crystal; space group; theory; computed absorption edge offset above Eg [eV]; direct absorption edge (α = 10 μm⁻¹) [eV]; coefficient of direct absorption for 589 nm light [per μm]; ideal solar cell efficiency η (thickness L = 0.5 μm, direct absorption) [%]
Na3YU2Te6; C2/m; r2SCAN+rVV10 shifted to the HSE06 gap; 0.03; 1.50; 12; 31.9